{"compound": "wurtzite-stannite Ag2HgGeS4", "method": "HSE12s", "median energy of optical transitions [eV]": 6.256}
{"compound": "orthorhombic ordered Sr0.5Ca0.5ZrO3", "space_group": "Pmn2_1", "method": "GGA-PBEsol", "median energy of optical transitions [eV]": 7.981, "energy relative to the composition-weighted average of SrZrO3 and CaZrO3 in their Pnma forms [meV per atom]": 7.423}
{"compound": "triclinic potassium lithium titanium sulfide K2Li2TiS4", "space_group": "P1", "method": "HSE06 hybrid DFT", "median energy of optical transitions [eV]": 6.707}
{"compound": "triclinic ordered SrGaTa0.5Nb0.5O5", "space_group": "P-1", "method": "MS1", "median energy of optical transitions [eV]": 8.316}
{"compound": "tetragonal silver titanium telluride Ag4TiTe4", "space_group": "I-42m", "method": "revPBE0", "median energy of optical transitions [eV]": 4.675}
{"compound": "monoclinic Ag2AlBS4", "space_group": "C2", "method": "GGA-PBEsol", "median energy of optical transitions [eV]": 5.647}
{"compound": "orthorhombic ordered SnSTe0.5Se0.5", "space_group": "Pmc2_1", "method": "TASK", "median energy of optical transitions [eV]": 5.255}
{"compound": "cubic ordered Sn0.5Si0.5C2N4", "space_group": "P-43m", "method": "HSE06 hybrid DFT", "median energy of optical transitions [eV]": 8.301}